Computed values

Crystal	Space group	System	Functional	Result
lithium rhenate(VII)	Cmcm	element: Li	a learned potential, harmonic, on a structure that the potential relaxed and DFT didn't	lowest optical phonon at Γ (negative if imaginary) by a learned potential 74 cm⁻¹; highest phonon at Γ without the LO shift by a learned potential 1005 cm⁻¹; lowest phonon among the waves that double the cell (negative if imaginary) by a learned potential 50 cm⁻¹; most imaginary phonon (negative, or 0 if there is none) by a learned potential 0 cm⁻¹; top of the phonon spectrum by a learned potential 1016 cm⁻¹; mean phonon frequency by a learned potential 391 cm⁻¹
SnNb3H2	P42/mmc	element: H	a learned potential, harmonic, on a structure that the potential relaxed and DFT didn't	lowest optical phonon at Γ (negative if imaginary) by a learned potential 101 cm⁻¹; highest phonon at Γ without the LO shift by a learned potential 1619 cm⁻¹; lowest phonon among the waves that double the cell (negative if imaginary) by a learned potential 77 cm⁻¹; most imaginary phonon (negative, or 0 if there is none) by a learned potential 0 cm⁻¹; top of the phonon spectrum by a learned potential 1619 cm⁻¹; mean phonon frequency by a learned potential 549 cm⁻¹
Na3PO4	Pbcm	-	a learned potential, harmonic, on a structure that the potential relaxed and DFT didn't	lowest optical phonon at Γ (negative if imaginary) by a learned potential -42 cm⁻¹; most imaginary phonon (negative, or 0 if there is none) by a learned potential -42 cm⁻¹; top of the phonon spectrum by a learned potential 1129 cm⁻¹
BiLiRb4Se	R3m	-	PET-MAD, harmonic (on a structure that the potential relaxed and DFT didn't)	lowest optical phonon at Γ (negative if imaginary) by a learned potential 26 cm⁻¹; highest phonon at Γ without the LO shift by a learned potential 513 cm⁻¹; lowest phonon among the waves that double the cell (negative if imaginary) by a learned potential 11 cm⁻¹; most imaginary phonon (negative, or 0 if there is none) by a learned potential 0 cm⁻¹; top of the phonon spectrum by a learned potential 516 cm⁻¹; mean phonon frequency by a learned potential 97 cm⁻¹
Cs2CuSb	Cmcm	element: Cu	PET-OMAD, harmonic (on a structure that the potential relaxed and DFT didn't)	lowest optical phonon at Γ (negative if imaginary) by a learned potential 35 cm⁻¹; highest phonon at Γ without the LO shift by a learned potential 243 cm⁻¹; lowest phonon among the waves that double the cell (negative if imaginary) by a learned potential 15 cm⁻¹; most imaginary phonon (negative, or 0 if there is none) by a learned potential 0 cm⁻¹; top of the phonon spectrum by a learned potential 246 cm⁻¹; mean phonon frequency by a learned potential 76 cm⁻¹
PtBa2O	I-4m2	-	PET-MAD, harmonic (on a structure that the potential relaxed and DFT didn't)	lowest optical phonon at Γ (negative if imaginary) by a learned potential 51 cm⁻¹; highest phonon at Γ without the LO shift by a learned potential 346 cm⁻¹; lowest phonon among the waves that double the cell (negative if imaginary) by a learned potential -10 cm⁻¹; most imaginary phonon (negative, or 0 if there is none) by a learned potential -10 cm⁻¹; top of the phonon spectrum by a learned potential 401 cm⁻¹
ReScCaH7	C2	element: H	PET-MAD, harmonic (on a structure that the potential relaxed and DFT didn't)	lowest optical phonon at Γ (negative if imaginary) by a learned potential 132 cm⁻¹; highest phonon at Γ without the LO shift by a learned potential 1863 cm⁻¹; lowest phonon among the waves that double the cell (negative if imaginary) by a learned potential -85 cm⁻¹; most imaginary phonon (negative, or 0 if there is none) by a learned potential -85 cm⁻¹; top of the phonon spectrum by a learned potential 1863 cm⁻¹
PtRb2O	P4/mbm	-	PET-MAD, harmonic (on a structure that the potential relaxed and DFT didn't)	lowest optical phonon at Γ (negative if imaginary) by a learned potential 41 cm⁻¹; highest phonon at Γ without the LO shift by a learned potential 606 cm⁻¹; lowest phonon among the waves that double the cell (negative if imaginary) by a learned potential 4 cm⁻¹; most imaginary phonon (negative, or 0 if there is none) by a learned potential 0 cm⁻¹; top of the phonon spectrum by a learned potential 704 cm⁻¹; mean phonon frequency by a learned potential 143 cm⁻¹
LiNaN2O6	P2/c	element: Li	a learned potential, harmonic, on a structure that the potential relaxed and DFT didn't	lowest optical phonon at Γ (negative if imaginary) by a learned potential -40 cm⁻¹; highest phonon at Γ without the LO shift by a learned potential 1490 cm⁻¹; lowest phonon among the waves that double the cell (negative if imaginary) by a learned potential -37 cm⁻¹; most imaginary phonon (negative, or 0 if there is none) by a learned potential -40 cm⁻¹; top of the phonon spectrum by a learned potential 1540 cm⁻¹
Ba2AlTaO6	Fm-3m	-	a learned potential, harmonic, on a structure that the potential relaxed and DFT didn't	lowest optical phonon at Γ (negative if imaginary) by a learned potential 144 cm⁻¹; highest phonon at Γ without the LO shift by a learned potential 802 cm⁻¹; lowest phonon among the waves that double the cell (negative if imaginary) by a learned potential 94 cm⁻¹; most imaginary phonon (negative, or 0 if there is none) by a learned potential 0 cm⁻¹; top of the phonon spectrum by a learned potential 802 cm⁻¹; mean phonon frequency by a learned potential 342 cm⁻¹
KCu4Se4	I4/m	element: K	a learned potential, harmonic, on a structure that the potential relaxed and DFT didn't	lowest optical phonon at Γ (negative if imaginary) by a learned potential 39 cm⁻¹; highest phonon at Γ without the LO shift by a learned potential 231 cm⁻¹; lowest phonon among the waves that double the cell (negative if imaginary) by a learned potential 23 cm⁻¹; most imaginary phonon (negative, or 0 if there is none) by a learned potential 0 cm⁻¹; top of the phonon spectrum by a learned potential 239 cm⁻¹; mean phonon frequency by a learned potential 132 cm⁻¹
Ba2TeBr2	P-3m1	element: Ba	PET-MAD, harmonic (on a structure that the potential relaxed and DFT didn't)	lowest optical phonon at Γ (negative if imaginary) by a learned potential 55 cm⁻¹; highest phonon at Γ without the LO shift by a learned potential 115 cm⁻¹; lowest phonon among the waves that double the cell (negative if imaginary) by a learned potential 32 cm⁻¹; most imaginary phonon (negative, or 0 if there is none) by a learned potential 0 cm⁻¹; top of the phonon spectrum by a learned potential 142 cm⁻¹; mean phonon frequency by a learned potential 83 cm⁻¹
Pb7Rh	R-3	-	PET-MAD, harmonic (on a structure that the potential relaxed and DFT didn't)	lowest optical phonon at Γ (negative if imaginary) by a learned potential 29 cm⁻¹; highest phonon at Γ without the LO shift by a learned potential 153 cm⁻¹; lowest phonon among the waves that double the cell (negative if imaginary) by a learned potential -11 cm⁻¹; most imaginary phonon (negative, or 0 if there is none) by a learned potential -11 cm⁻¹; top of the phonon spectrum by a learned potential 153 cm⁻¹
InCsGeTe4	I222	element: In	PET-MAD, harmonic (on a structure that the potential relaxed and DFT didn't)	lowest optical phonon at Γ (negative if imaginary) by a learned potential 20 cm⁻¹; highest phonon at Γ without the LO shift by a learned potential 233 cm⁻¹; lowest phonon among the waves that double the cell (negative if imaginary) by a learned potential 12 cm⁻¹; most imaginary phonon (negative, or 0 if there is none) by a learned potential 0 cm⁻¹; top of the phonon spectrum by a learned potential 238 cm⁻¹; mean phonon frequency by a learned potential 101 cm⁻¹
SnZnLa	P63/mmc	-	a learned potential, harmonic, on a structure that the potential relaxed and DFT didn't	lowest optical phonon at Γ (negative if imaginary) by a learned potential 30 cm⁻¹; highest phonon at Γ without the LO shift by a learned potential 220 cm⁻¹; lowest phonon among the waves that double the cell (negative if imaginary) by a learned potential 24 cm⁻¹; most imaginary phonon (negative, or 0 if there is none) by a learned potential 0 cm⁻¹; top of the phonon spectrum by a learned potential 222 cm⁻¹; mean phonon frequency by a learned potential 117 cm⁻¹
copper ditelluride	P-3m1	-	a learned potential, harmonic, on a structure that the potential relaxed and DFT didn't	lowest optical phonon at Γ (negative if imaginary) by a learned potential -33 cm⁻¹; highest phonon at Γ without the LO shift by a learned potential 170 cm⁻¹; lowest phonon among the waves that double the cell (negative if imaginary) by a learned potential 19 cm⁻¹; most imaginary phonon (negative, or 0 if there is none) by a learned potential -33 cm⁻¹; top of the phonon spectrum by a learned potential 175 cm⁻¹
BaAg4TeSe2	P4/mmm	element: Ba	PET-MAD, harmonic (on a structure that the potential relaxed and DFT didn't)	lowest optical phonon at Γ (negative if imaginary) by a learned potential 39 cm⁻¹; highest phonon at Γ without the LO shift by a learned potential 162 cm⁻¹; lowest phonon among the waves that double the cell (negative if imaginary) by a learned potential 19 cm⁻¹; most imaginary phonon (negative, or 0 if there is none) by a learned potential 0 cm⁻¹; top of the phonon spectrum by a learned potential 162 cm⁻¹; mean phonon frequency by a learned potential 85 cm⁻¹
Bi2In3	I4/mmm	-	a learned potential, harmonic, on a structure that the potential relaxed and DFT didn't	lowest optical phonon at Γ (negative if imaginary) by a learned potential 19 cm⁻¹; highest phonon at Γ without the LO shift by a learned potential 136 cm⁻¹; lowest phonon among the waves that double the cell (negative if imaginary) by a learned potential -16 cm⁻¹; most imaginary phonon (negative, or 0 if there is none) by a learned potential -18 cm⁻¹; top of the phonon spectrum by a learned potential 150 cm⁻¹
In2BaTe4	I-4	element: Ba	PET-OMAD, harmonic (on a structure that the potential relaxed and DFT didn't)	lowest optical phonon at Γ (negative if imaginary) by a learned potential 37 cm⁻¹; highest phonon at Γ without the LO shift by a learned potential 172 cm⁻¹; lowest phonon among the waves that double the cell (negative if imaginary) by a learned potential 17 cm⁻¹; most imaginary phonon (negative, or 0 if there is none) by a learned potential 0 cm⁻¹; top of the phonon spectrum by a learned potential 181 cm⁻¹; mean phonon frequency by a learned potential 91 cm⁻¹
Sr2VSbO6	Cmc21	-	a learned potential, harmonic, on a structure that the potential relaxed and DFT didn't	lowest optical phonon at Γ (negative if imaginary) by a learned potential 78 cm⁻¹; highest phonon at Γ without the LO shift by a learned potential 859 cm⁻¹; lowest phonon among the waves that double the cell (negative if imaginary) by a learned potential -40 cm⁻¹; most imaginary phonon (negative, or 0 if there is none) by a learned potential -40 cm⁻¹; top of the phonon spectrum by a learned potential 913 cm⁻¹
Ga2AgNaSe4	I-4	element: Ag	a learned potential, harmonic, on a structure that the potential relaxed and DFT didn't	lowest optical phonon at Γ (negative if imaginary) by a learned potential 35 cm⁻¹; highest phonon at Γ without the LO shift by a learned potential 262 cm⁻¹; lowest phonon among the waves that double the cell (negative if imaginary) by a learned potential 20 cm⁻¹; most imaginary phonon (negative, or 0 if there is none) by a learned potential 0 cm⁻¹; top of the phonon spectrum by a learned potential 293 cm⁻¹; mean phonon frequency by a learned potential 151 cm⁻¹
trisodium vanadate	Pnma	-	a learned potential, harmonic, on a structure that the potential relaxed and DFT didn't	lowest optical phonon at Γ (negative if imaginary) by a learned potential 36 cm⁻¹; highest phonon at Γ without the LO shift by a learned potential 902 cm⁻¹; lowest phonon among the waves that double the cell (negative if imaginary) by a learned potential 26 cm⁻¹; most imaginary phonon (negative, or 0 if there is none) by a learned potential 0 cm⁻¹; top of the phonon spectrum by a learned potential 914 cm⁻¹; mean phonon frequency by a learned potential 338 cm⁻¹
HgNa2SiS4	I-4	-	a learned potential, harmonic, on a structure that the potential relaxed and DFT didn't	lowest optical phonon at Γ (negative if imaginary) by a learned potential 51 cm⁻¹; highest phonon at Γ without the LO shift by a learned potential 529 cm⁻¹; lowest phonon among the waves that double the cell (negative if imaginary) by a learned potential -13 cm⁻¹; most imaginary phonon (negative, or 0 if there is none) by a learned potential -22 cm⁻¹; top of the phonon spectrum by a learned potential 571 cm⁻¹
ZnCsSb	P63/mmc	element: Cs	PET-MAD, harmonic (on a structure that the potential relaxed and DFT didn't)	lowest optical phonon at Γ (negative if imaginary) by a learned potential 37 cm⁻¹; highest phonon at Γ without the LO shift by a learned potential 197 cm⁻¹; lowest phonon among the waves that double the cell (negative if imaginary) by a learned potential 22 cm⁻¹; most imaginary phonon (negative, or 0 if there is none) by a learned potential 0 cm⁻¹; top of the phonon spectrum by a learned potential 203 cm⁻¹; mean phonon frequency by a learned potential 97 cm⁻¹
rubidium dibromoiodate	C2/m	-	a learned potential, harmonic, on a structure that the potential relaxed and DFT didn't	lowest optical phonon at Γ (negative if imaginary) by a learned potential 52 cm⁻¹; highest phonon at Γ without the LO shift by a learned potential 176 cm⁻¹; lowest phonon among the waves that double the cell (negative if imaginary) by a learned potential 17 cm⁻¹; most imaginary phonon (negative, or 0 if there is none) by a learned potential 0 cm⁻¹; top of the phonon spectrum by a learned potential 233 cm⁻¹; mean phonon frequency by a learned potential 81 cm⁻¹
V2ZrH4	Fd-3m	element: H	a learned potential, harmonic, on a structure that the potential relaxed and DFT didn't	lowest optical phonon at Γ (negative if imaginary) by a learned potential 154 cm⁻¹; highest phonon at Γ without the LO shift by a learned potential 1630 cm⁻¹; lowest phonon among the waves that double the cell (negative if imaginary) by a learned potential 99 cm⁻¹; most imaginary phonon (negative, or 0 if there is none) by a learned potential 0 cm⁻¹; top of the phonon spectrum by a learned potential 1630 cm⁻¹; mean phonon frequency by a learned potential 844 cm⁻¹
Te7O12F4	C2	-	a learned potential, harmonic, on a structure that the potential relaxed and DFT didn't	lowest optical phonon at Γ (negative if imaginary) by a learned potential 22 cm⁻¹; highest phonon at Γ without the LO shift by a learned potential 825 cm⁻¹; lowest phonon among the waves that double the cell (negative if imaginary) by a learned potential -9 cm⁻¹; top of the phonon spectrum by a learned potential 873 cm⁻¹
NaSn2As3O12	R-3c	element: Sn	a learned potential, harmonic, on a structure that the potential relaxed and DFT didn't	lowest optical phonon at Γ (negative if imaginary) by a learned potential -70 cm⁻¹; highest phonon at Γ without the LO shift by a learned potential 1054 cm⁻¹; lowest phonon among the waves that double the cell (negative if imaginary) by a learned potential -33 cm⁻¹; most imaginary phonon (negative, or 0 if there is none) by a learned potential -70 cm⁻¹; top of the phonon spectrum by a learned potential 1084 cm⁻¹
Ga3SbO7	R-3c	element: Sb	a learned potential, harmonic, on a structure that the potential relaxed and DFT didn't	lowest optical phonon at Γ (negative if imaginary) by a learned potential -85 cm⁻¹; highest phonon at Γ without the LO shift by a learned potential 851 cm⁻¹; lowest phonon among the waves that double the cell (negative if imaginary) by a learned potential -51 cm⁻¹; most imaginary phonon (negative, or 0 if there is none) by a learned potential -85 cm⁻¹; top of the phonon spectrum by a learned potential 861 cm⁻¹
Ba3SnO	P63/m	element: Ba	PET-OMAD, harmonic, on a structure that the potential relaxed and DFT didn't	lowest optical phonon at Γ (negative if imaginary) by a learned potential 36 cm⁻¹; highest phonon at Γ without the LO shift by a learned potential 337 cm⁻¹; lowest phonon among the waves that double the cell (negative if imaginary) by a learned potential 18 cm⁻¹; most imaginary phonon (negative, or 0 if there is none) by a learned potential 0 cm⁻¹; top of the phonon spectrum by a learned potential 340 cm⁻¹; mean phonon frequency by a learned potential 106 cm⁻¹
InGaPb2	R-3m	-	PET-OMAD, harmonic (on a structure that the potential relaxed and DFT didn't)	lowest optical phonon at Γ (negative if imaginary) by a learned potential 24 cm⁻¹; highest phonon at Γ without the LO shift by a learned potential 125 cm⁻¹; lowest phonon among the waves that double the cell (negative if imaginary) by a learned potential -25 cm⁻¹; most imaginary phonon (negative, or 0 if there is none) by a learned potential -25 cm⁻¹; top of the phonon spectrum by a learned potential 125 cm⁻¹
sodium aluminum tetrafluoride	P21/m	-	a learned potential, harmonic, on a structure that the potential relaxed and DFT didn't	lowest optical phonon at Γ (negative if imaginary) by a learned potential 51 cm⁻¹; highest phonon at Γ without the LO shift by a learned potential 755 cm⁻¹; lowest phonon among the waves that double the cell (negative if imaginary) by a learned potential 6 cm⁻¹; most imaginary phonon (negative, or 0 if there is none) by a learned potential 0 cm⁻¹; top of the phonon spectrum by a learned potential 850 cm⁻¹; mean phonon frequency by a learned potential 330 cm⁻¹